Compound, Case, Theory, Remark, Result
bare RuAl(110) surface, "C atom (in C6H15NSi; bonded to H, N and 2 C; one of 2 alike) of reacted SiH3(NiPr2) (split into C6H15NSi (on Al and Ru) and 2 × H (on Ru)), θ = 1.00 nm⁻²", r²SCAN ΔSCF on r²SCAN+rVV10 geometries, not checked against measurements; other products may be lower, "core-level C 1s binding-energy shift (relative to C bonded to H, N and 2 C in gaseous SiH3(NiPr2), after adding the adsorbate-free surface's work function) -1.06 eV; initial-state part of the C 1s shift (relative to C bonded to H, N and 2 C in gaseous SiH3(NiPr2), after adding the adsorbate-free surface's work function) 1.00 eV; final-state (screening) part of the C 1s shift (relative to C bonded to H, N and 2 C in gaseous SiH3(NiPr2), after adding the adsorbate-free surface's work function) -2.06 eV"
reaction Hf(N(CH3)2)(NH2)* → Hf(N(CH3)2)* + NH2* on Hf/N-terminated HfN(100), -, r²SCAN+rVV10//rev-vdW-DF2, the same calculation in rev-vdW-DF2 missed its lab check; the program warned about an electronic state, reaction barrier measured from the adsorbed reactant 1.47 eV